First-principles data

Task: estimate the hybrid DFT (HSE06) result for Y2SnTe4 (Cm) (at 1.5 GPa).
Answer: computed band gap 0.9 eV

Task: estimate the DFT (PBEsol) result for GaInTeS5 (#1).
Answer: computed band gap 1.7 eV

Task: estimate the hybrid DFT (HSE06) result for Mo5MgSe8 (#216).
Answer: computed band gap 0.8 eV

Task: estimate the hybrid DFT (HSE06) result for TiCdTeO6 (#162).
Answer: computed band gap 0.0 eV

Q: What does DFT (r2SCAN) give for FeY2C (#71) (-0.5% (001) biaxial strain)?
A: The computed band gap is 0.0 eV.

Q: What does DD-RSH-CAM give for C4HN5 (#14) (+0.5% uniaxial strain parallel to [100])?
A: The computed band gap is 7.1 eV.

Q: What does DFT (r2SCAN) give for Nb3Al2Mo4 (P-3m1) (-4.5% uniaxial strain along [1-100])?
A: The computed band gap is 0.0 eV.

Task: estimate the hybrid DFT (HSE06) result for CuAuPb2S2F2 (#115).
Answer: computed band gap 1.8 eV

Task: estimate the hybrid DFT (HSE06) result for Sm4SbSe3 (#139) (-3% (001) biaxial strain).
Answer: computed band gap 0.0 eV

Q: What does hybrid DFT (HSE06) give for NiKO6I (#149)?
A: The computed band gap is 3.3 eV.

Task: estimate the hybrid DFT (HSE06) result for Ta5VCoSb (Pmm2).
Answer: computed band gap 0.0 eV

Q: What does DFT (r2SCAN) give for InAgTe2 (#156) (+1.6% (0001) biaxial strain)?
A: The computed band gap is 0.0 eV.
When unstrained InAgTe2 (I-42d) is measured, the band gap is 1.0 eV (approximate).

Q: What does SCAN give for K2CdGe (Cmcm)?
A: The computed band gap is 0.2 eV.

Task: estimate the M05 result for scheelite WSrO4 (#88) ([001], [100] shear strain component = +4.5%).
Answer: computed band gap 7.2 eV

Q: What does hybrid DFT (HSE06) give for Ga9Mn3Y (#12) (ε = +3% along [001], all other strain components zero)?
A: The computed band gap is 0.0 eV.

Task: estimate the DFT (PBEsol) result for hexagonal VSi2 (-1% uniaxial strain parallel to [0001]).
Answer: computed band gap 0.0 eV
As measured, unstrained VSi2 (P6222) has a band gap of 0 eV (a metal, no gap).